DFT results

Na4FePtO6 in C2, at 300 K / r2SCAN+U / phononic part of the thermal conductivity for heat flow along the crystallographic a axis: 6.2 W/mK / phonon thermal conductivity along b: 5.3 W/mK / phonon thermal conductivity parallel to c: 4.3 W/mK